## FrNH₂ in P2₁/m
r2SCAN results
electron effective mass for density of states calculations: 0.33 m0
effective density of states at the conduction band edge at 300 K: 4.8e+18 cm⁻³
energy offset of the second conduction band from the first: 1.28 eV
mh*: 1.8 m0
effective hole mass for density of states calculations: 1.9 m0
300 K effective density of valence-band states NV: 6.8e+19 cm⁻³

## SrAg₃Ti₄O₁₂ in Im3̄
r2SCAN results
electron effective mass for density of states calculations: 4.6 m0
effective density of states at the conduction band edge at 300 K: 2.5e+20 cm⁻³
splitting between the lowest CB and the next like-spin CB: 0.05 eV
mh*: 2.5 m0
effective hole mass for density of states calculations: 6.2 m0
300 K effective density of valence-band states NV: 3.8e+20 cm⁻³

## NaCrF4 in P21/c
r²SCAN+U results
electron effective mass for density of states calculations: 5.0 m0
effective density of states at the conduction band edge at 300 K: 2.8e+20 cm⁻³
splitting between the lowest CB and the next like-spin CB: 0.81 eV
mh*: 23 m0
effective hole mass for density of states calculations: 27 m0
300 K effective density of valence-band states NV: 3.6e+21 cm⁻³

## C₂₆H₃₆N₂O₁₀Zn in C2
r²SCAN+rVV10 results
electron effective mass for density of states calculations: 9.9 m0
effective density of states at the conduction band edge at 300 K: 7.8e+20 cm⁻³
energy offset of the second conduction band from the first: 0.00 eV
mh*: 9.5 m0
effective hole mass for density of states calculations: 11 m0
300 K effective density of valence-band states NV: 9.5e+20 cm⁻³

## C6H8Cl2N4 in C2/c
r²SCAN+rVV10 results
electron effective mass for density of states calculations: 17 m0
effective density of states at the conduction band edge at 300 K: 1.7e+21 cm⁻³
energy offset of the second conduction band from the first: 0.00 eV
mh*: 2.5 m0
effective hole mass for density of states calculations: 3.3 m0
300 K effective density of valence-band states NV: 1.5e+20 cm⁻³

## BaSrFe4O8 in Imm2
r²SCAN+U results
electron effective mass for density of states calculations: 13 m0
effective density of states at the conduction band edge at 300 K: 1.1e+21 cm⁻³
splitting between the lowest CB and the next like-spin CB: 0.00 eV
mh*: 3.8 m0
effective hole mass for density of states calculations: 3.8 m0
300 K effective density of valence-band states NV: 1.9e+20 cm⁻³

## ordered Cd₀.₂₅Zn₀.₇₅Se in P4̄m2
r²SCAN+rVV10 results
electron effective mass for density of states calculations: 0.12 m0
effective density of states at the conduction band edge at 300 K: 1e+18 cm⁻³
energy offset of the second conduction band from the first: 1.62 eV
mh*: 0.67 m0
effective hole mass for density of states calculations: 1.4 m0
300 K effective density of valence-band states NV: 4.1e+19 cm⁻³

## Sr₂LaPaN₄ in P2/m
r2SCAN results
electron effective mass for density of states calculations: 0.67 m0
effective density of states at the conduction band edge at 300 K: 1.4e+19 cm⁻³
energy offset of the second conduction band from the first: 0.39 eV
mh*: 1.0 m0
effective hole mass for density of states calculations: 1.6 m0
300 K effective density of valence-band states NV: 5.1e+19 cm⁻³

## C₁₀H₁₄N₂O₅ in P1
r²SCAN+rVV10 results
electron effective mass for density of states calculations: 9.7 m0
effective density of states at the conduction band edge at 300 K: 7.6e+20 cm⁻³
energy offset of the second conduction band from the first: 0.26 eV
mh*: 7.5 m0
effective hole mass for density of states calculations: 9.1 m0
300 K effective density of valence-band states NV: 6.9e+20 cm⁻³

## Zn₂MnO₄ in P4₃22
r²SCAN+U results
electron effective mass for density of states calculations: 8.9 m0
effective density of states at the conduction band edge at 300 K: 6.6e+20 cm⁻³
splitting between the lowest CB and the next like-spin CB: 0.00 eV
mh*: 2.3 m0
effective hole mass for density of states calculations: 6.9 m0
300 K effective density of valence-band states NV: 4.6e+20 cm⁻³

## SrCaMgAsP in Cmc21
r²SCAN+rVV10 results
electron effective mass for density of states calculations: 0.48 m0
effective density of states at the conduction band edge at 300 K: 8.3e+18 cm⁻³
energy offset of the second conduction band from the first: 1.36 eV
mh*: 0.47 m0
effective hole mass for density of states calculations: 0.64 m0
300 K effective density of valence-band states NV: 1.3e+19 cm⁻³

## RbTlIn₂Br₄ in P2/m
r²SCAN+rVV10 results
electron effective mass for density of states calculations: 0.57 m0
effective density of states at the conduction band edge at 300 K: 1.1e+19 cm⁻³
energy offset of the second conduction band from the first: 0.26 eV
mh*: 0.40 m0
effective hole mass for density of states calculations: 0.49 m0
300 K effective density of valence-band states NV: 8.5e+18 cm⁻³

## Ca₂CoPoO₆ in P2₁/c
r²SCAN+U results
electron effective mass for density of states calculations: 0.73 m0
effective density of states at the conduction band edge at 300 K: 1.6e+19 cm⁻³
splitting between the lowest CB and the next like-spin CB: 0.81 eV
mh*: 2.3 m0
effective hole mass for density of states calculations: 2.9 m0
300 K effective density of valence-band states NV: 1.3e+20 cm⁻³

## Li₂TlScCl₆ in R3̄
r²SCAN+rVV10 results
electron effective mass for density of states calculations: 6.2 m0
effective density of states at the conduction band edge at 300 K: 3.9e+20 cm⁻³
energy offset of the second conduction band from the first: 0.03 eV
mh*: 1.4 m0
effective hole mass for density of states calculations: 1.6 m0
300 K effective density of valence-band states NV: 4.9e+19 cm⁻³

## AcBiOS₂ in P4/nmm
r2SCAN results
electron effective mass for density of states calculations: 1.3 m0
effective density of states at the conduction band edge at 300 K: 3.6e+19 cm⁻³
energy offset of the second conduction band from the first: 0.00 eV
mh*: 1.0 m0
effective hole mass for density of states calculations: 4.2 m0
300 K effective density of valence-band states NV: 2.2e+20 cm⁻³

## Rb3La2YS6 in C2/m
r²SCAN+rVV10 results
electron effective mass for density of states calculations: 1.4 m0
effective density of states at the conduction band edge at 300 K: 4.3e+19 cm⁻³
energy offset of the second conduction band from the first: 0.30 eV
mh*: 1.3 m0
effective hole mass for density of states calculations: 2.4 m0
300 K effective density of valence-band states NV: 9.3e+19 cm⁻³

## RhRuF₆ in R3̄
r2SCAN results
electron effective mass for density of states calculations: 19 m0
effective density of states at the conduction band edge at 300 K: 2e+21 cm⁻³
splitting between the lowest CB and the next like-spin CB: 0.38 eV
mh*: 4.8 m0
effective hole mass for density of states calculations: 8.4 m0
300 K effective density of valence-band states NV: 6.1e+20 cm⁻³

## Na₄LaNp₃Se₈ in R3̄m
r²SCAN+rVV10 results
electron effective mass for density of states calculations: 0.55 m0
effective density of states at the conduction band edge at 300 K: 1e+19 cm⁻³
splitting between the lowest CB and the next like-spin CB: 0.00 eV
spin splitting between the conduction band edges: 0.44 eV
mh*: 1.4 m0
effective hole mass for density of states calculations: 2.2 m0

## Y₃AlVS₇ in P6₃
r2SCAN results
electron effective mass for density of states calculations: 2.7 m0
effective density of states at the conduction band edge at 300 K: 1.1e+20 cm⁻³
splitting between the lowest CB and the next like-spin CB: 0.04 eV
mh*: 2.3 m0
effective hole mass for density of states calculations: 4.7 m0
300 K effective density of valence-band states NV: 2.5e+20 cm⁻³

## ordered RbNaPSe₃ in C2/m
r²SCAN+rVV10 results
electron effective mass for density of states calculations: 0.97 m0
effective density of states at the conduction band edge at 300 K: 2.4e+19 cm⁻³
energy offset of the second conduction band from the first: 0.40 eV
mh*: 1.8 m0
effective hole mass for density of states calculations: 3.8 m0
300 K effective density of valence-band states NV: 1.8e+20 cm⁻³

## C14H21NO3Si in P-1
r²SCAN+rVV10 results
electron effective mass for density of states calculations: 8.4 m0
effective density of states at the conduction band edge at 300 K: 6.2e+20 cm⁻³
energy offset of the second conduction band from the first: 0.07 eV
mh*: 11 m0
effective hole mass for density of states calculations: 8.7 m0
300 K effective density of valence-band states NV: 6.5e+20 cm⁻³

## BaSrBiNbO6 in P222
r2SCAN results
electron effective mass for density of states calculations: 1.1 m0
effective density of states at the conduction band edge at 300 K: 3e+19 cm⁻³
energy offset of the second conduction band from the first: 0.01 eV
mh*: 0.70 m0
effective hole mass for density of states calculations: 0.76 m0
300 K effective density of valence-band states NV: 1.7e+19 cm⁻³

## rutile GeO2 in P42/mnm
r2SCAN results
electron effective mass for density of states calculations: 0.27 m0
effective density of states at the conduction band edge at 300 K: 3.5e+18 cm⁻³
energy offset of the second conduction band from the first: 4.07 eV
mh*: 1.4 m0
effective hole mass for density of states calculations: 1.4 m0
300 K effective density of valence-band states NV: 4e+19 cm⁻³

## Fe₂RuI₈ in C2/m
r²SCAN+U+rVV10 results
electron effective mass for density of states calculations: 6.1 m0
effective density of states at the conduction band edge at 300 K: 3.8e+20 cm⁻³
splitting between the lowest CB and the next like-spin CB: 0.10 eV
mh*: 3.3 m0
effective hole mass for density of states calculations: 3.0 m0
300 K effective density of valence-band states NV: 1.3e+20 cm⁻³